We ran r2SCAN meta-GGA on Na3ReO5 (space group P3_121) and found that its mean Bader charge on sodium atoms is 0.89 e, its mean Bader charge on rhenium atoms is 2.99 e and its mean Bader charge on oxygen atoms is -1.13 e.
When PmScS3 (space group Pnma) is calculated with r2SCAN meta-GGA, the mean Bader charge on promethium atoms is 1.99 e, the mean Bader charge on scandium atoms is 1.88 e and the mean Bader charge on sulfur atoms is -1.29 e.
When Li2CuF6 (space group Pnnm) is calculated with r2SCAN meta-GGA, the mean Bader charge on lithium atoms is 0.92 e, the mean Bader charge on copper atoms is 1.83 e and the mean Bader charge on fluorine atoms is -0.61 e.
We ran r2SCAN meta-GGA on V6Mo5Sn (space group Immm) and found that its mean Bader charge on vanadium atoms is 0.66 e, its mean Bader charge on molybdenum atoms is -0.63 e and its mean Bader charge on tin atoms is -0.78 e.
When Ni3MnSe8 (space group R-3m) is calculated with r2SCAN+rVV10, the mean Bader charge on nickel atoms is 0.51 e, the mean Bader charge on manganese atoms is 1.12 e and the mean Bader charge on selenium atoms is -0.33 e.
When La2Pd6B (space group P-3m1) is calculated with r2SCAN meta-GGA, the mean Bader charge on lanthanum atoms is 1.54 e, the mean Bader charge on palladium atoms is -0.54 e and the mean Bader charge on boron atoms is 0.16 e.
When Mg2Co5GaSi2 (space group P4/mbm) is calculated with r2SCAN meta-GGA, the mean Bader charge on magnesium atoms is 1.62 e, the mean Bader charge on cobalt atoms is -0.72 e, the mean Bader charge on gallium atoms is 0.06 e and the mean Bader charge on silicon atoms is 0.15 e.
We ran r2SCAN+rVV10 on BaSr2In2As4 (space group C2/m) and found that its mean Bader charge on barium atoms is 1.26 e, its mean Bader charge on strontium atoms is 1.46 e, its mean Bader charge on indium atoms is 0.55 e and its mean Bader charge on arsenic atoms is -1.32 e.
We ran r2SCAN meta-GGA on Sr2AcTaN4 (space group Pmn2_1) and found that its mean Bader charge on strontium atoms is 1.46 e, its mean Bader charge on actinium atoms is 2.00 e, its mean Bader charge on tantalum atoms is 2.37 e and its mean Bader charge on nitrogen atoms is -1.82 e.
We ran r2SCAN meta-GGA on CdAl4As4S (space group R3m) and found that its mean Bader charge on cadmium atoms is 0.81 e, its mean Bader charge on aluminum atoms is 2.10 e, its mean Bader charge on arsenic atoms is -2.00 e and its mean Bader charge on sulfur atoms is -1.20 e.
When LaTaN3 (space group C2/m) is calculated with r2SCAN meta-GGA, the mean Bader charge on lanthanum atoms is 1.88 e, the mean Bader charge on tantalum atoms is 2.30 e and the mean Bader charge on nitrogen atoms is -1.39 e.
We ran r2SCAN meta-GGA on Hf3Zr2Sn (space group Cmmm) and found that its mean Bader charge on hafnium atoms is 0.19 e, its mean Bader charge on zirconium atoms is 0.49 e and its mean Bader charge on tin atoms is -1.55 e.
We ran r2SCAN+rVV10 on ordered Rb0.375K0.625Br (space group R-3m) and found that its mean Bader charge on rubidium atoms is 0.83 e, its mean Bader charge on potassium atoms is 0.84 e and its mean Bader charge on bromine atoms is -0.84 e.
When NaSn(C2O4)F·H2O (space group P-1) is calculated with r2SCAN+rVV10, the mean Bader charge on sodium atoms is 0.90 e, the mean Bader charge on tin atoms is 1.52 e, the mean Bader charge on hydrogen atoms is 0.62 e, the mean Bader charge on carbon atoms is 1.74 e, the mean Bader charge on oxygen atoms is -1.27 e and the mean Bader charge on fluorine atoms is -0.79 e.
We ran r2SCAN meta-GGA on Ca2AuGa7 (space group P4mm) and found that its mean Bader charge on calcium atoms is 1.42 e, its mean Bader charge on gold atoms is -1.30 e and its mean Bader charge on gallium atoms is -0.22 e.
When Cu8In3Sn (space group R3m) is calculated with r2SCAN meta-GGA, the mean Bader charge on copper atoms is -0.18 e, the mean Bader charge on indium atoms is 0.42 e and the mean Bader charge on tin atoms is 0.22 e.
We ran r2SCAN meta-GGA on Ba3Au4Sn2 (space group C2/m) and found that its mean Bader charge on barium atoms is 1.34 e, its mean Bader charge on gold atoms is -0.86 e and its mean Bader charge on tin atoms is -0.30 e.
We ran r2SCAN+U on Li4Fe3Sn2V3O16 (space group P1) and found that its mean Bader charge on lithium atoms is 0.90 e, its mean Bader charge on iron atoms is 1.91 e, its mean Bader charge on tin atoms is 2.56 e, its mean Bader charge on vanadium atoms is 2.12 e and its mean Bader charge on oxygen atoms is -1.30 e.
When Ni2Pd5Au2 (space group P-1) is calculated with r2SCAN meta-GGA, the mean Bader charge on nickel atoms is 0.41 e, the mean Bader charge on palladium atoms is -0.08 e and the mean Bader charge on gold atoms is -0.19 e.
We ran r2SCAN meta-GGA on Y2Cu2Zn (space group P4/mbm) and found that its mean Bader charge on yttrium atoms is 1.58 e, its mean Bader charge on copper atoms is -1.19 e and its mean Bader charge on zinc atoms is -0.78 e.
When Mg6AuIn (space group P4/mmm) is calculated with r2SCAN meta-GGA, the mean Bader charge on magnesium atoms is 1.25 e, the mean Bader charge on gold atoms is -4.42 e and the mean Bader charge on indium atoms is -3.06 e.
We ran r2SCAN+rVV10 on Cs7SbH2Br2 (space group Imm2) and found that its mean Bader charge on cesium atoms is 0.73 e, its mean Bader charge on antimony atoms is -1.95 e, its mean Bader charge on hydrogen atoms is -0.76 e and its mean Bader charge on bromine atoms is -0.83 e.
We ran r2SCAN+rVV10 on Na3Ce2AcTe6 (space group C2/m) and found that its mean Bader charge on sodium atoms is 0.86 e, its mean Bader charge on cerium atoms is 1.72 e, its mean Bader charge on actinium atoms is 1.90 e and its mean Bader charge on tellurium atoms is -1.32 e.
We ran r2SCAN meta-GGA on SrMgAu4Al2 (space group R-3m) and found that its mean Bader charge on strontium atoms is 1.44 e, its mean Bader charge on magnesium atoms is 1.63 e, its mean Bader charge on gold atoms is -1.55 e and its mean Bader charge on aluminum atoms is 1.57 e.
When LaPd2Ga5 (space group Immm) is calculated with r2SCAN meta-GGA, the mean Bader charge on lanthanum atoms is 1.56 e, the mean Bader charge on palladium atoms is -1.01 e and the mean Bader charge on gallium atoms is 0.09 e.
When Ca2IrZn3Ge4 (space group P-4m2) is calculated with r2SCAN meta-GGA, the mean Bader charge on calcium atoms is 1.41 e, the mean Bader charge on iridium atoms is -1.11 e, the mean Bader charge on zinc atoms is 0.03 e and the mean Bader charge on germanium atoms is -0.45 e.
When V4Si4O13 (space group P-1) is calculated with r2SCAN+U, the mean Bader charge on vanadium atoms is 1.78 e, the mean Bader charge on silicon atoms is 3.32 e and the mean Bader charge on oxygen atoms is -1.57 e.
When Ti5Pd4Pt (space group P4/mmm) is calculated with r2SCAN meta-GGA, the mean Bader charge on titanium atoms is 1.29 e, the mean Bader charge on palladium atoms is -1.25 e and the mean Bader charge on platinum atoms is -1.45 e.
When Ra3Sc2O5F2 (space group I4/mmm) is calculated with r2SCAN meta-GGA, the mean Bader charge on radium atoms is 1.61 e, the mean Bader charge on scandium atoms is 2.06 e, the mean Bader charge on oxygen atoms is -1.43 e and the mean Bader charge on fluorine atoms is -0.89 e.
We ran r2SCAN+rVV10 on PbCd5Cl12 (space group C2/m) and found that its mean Bader charge on lead atoms is 1.32 e, its mean Bader charge on cadmium atoms is 1.21 e and its mean Bader charge on chlorine atoms is -0.62 e.
When Mg4Pd2Pt (space group R-3m) is calculated with r2SCAN meta-GGA, the mean Bader charge on magnesium atoms is 1.54 e, the mean Bader charge on palladium atoms is -2.08 e and the mean Bader charge on platinum atoms is -2.01 e.
When Ag3Au (space group Pmmm) is calculated with r2SCAN meta-GGA, the mean Bader charge on silver atoms is 0.10 e and the mean Bader charge on gold atoms is -0.30 e.